| Crystal | Space group | Case | Functional | Volume [Å³ per atom] |
|---|---|---|---|---|
| AuBiCaSr | F-43m | - | N12 | 29 |
| AlAuGaMg$_{4}$Pt$_{3}$ | P1 | - | OFR2 | 17 |
| Al$_{2}$AsIn$_{3}$Sb$_{4}$ | R3m | under biaxial strain of -1% in the (0001) plane | DFT-r2SCAN | 31 |
| Ge$_{2}$Si$_{2}$TiW | C2 | - | DFT-r2SCAN | 15 |
| LaIrGe2Sn | I4mm | - | DFT-PBEsol | 21 |
| Hg$_{4}$Mg$_{2}$SSe$_{5}$ | Cm | under biaxial strain of -0.75% in the (100) plane | DFT-r2SCAN | 28 |
| ordered Ga$_{0.8}$Al$_{0.2}$Sb | I-4m2 | - | DFT-r2SCAN | 29 |
| Ge$_{4}$Mo$_{3}$Si$_{2}$ | C222 | - | AM05 | 14 |
| Al$_{2}$BGaP$_{4}$ | R3m | under biaxial strain of -2.4% in the (0001) plane | DFT-r2SCAN | 18 |
| CGeSi$_{2}$ | C2/m | - | GFN1-xTB (tight binding) | 17 |
| Cs$_{2}$Se$_{4}$TlV | I-42m | under 0.5 GPa pressure | DFT-PBEsol | 33 |
| ordered Sn$_{0.5}$Ge$_{0.4}$Si$_{0.1}$ | Imm2 | - | BLYP | 32 |
| Fe$_{2}$Mg$_{2}$Y | I4/mmm | - | DFT-r2SCAN | 20 |
| CHf$_{2}$InTi | P4/mmm | - | SCAN | 17 |
| InMgNO | Pmc2$_{1}$ | - | r²SCANh | 14 |
| Nb$_{3}$TaW$_{2}$Zn$_{2}$ | I4mm | - | DFT-PBEsol | 16 |